Crystal, Method, Remark, "Adsorption energy of the atom from vacuum, after it has incorporated into or reconstructed the surface [eV]"
a single Co adatom at a B step (with a triangular microfacet) of Mg(0001), r2SCAN+rVV10, "this method missed its lab check on metal adatoms; one such structure, met by chance", -3.689
N/1T-HfS2 monolayer (single adatom), r2SCAN+rVV10, "not checked against measurements; may depend on the cell and k-mesh; one such structure, met by chance", -2.945
isolated Ir adatom at the B-type step (triangular microfacet) on Au(111), r2SCAN+rVV10, "this method missed its lab check on metal adatoms; probably depends on the cell's size; functionals disagree on its spin; one such structure, met by chance", -5.432
"a single Si adatom on TiN(111), with a full layer of F in the places of the next N", r2SCAN+rVV10, "not checked against measurements; functionals disagree on its spin; an idealized termination; one such structure, met by chance", -2.833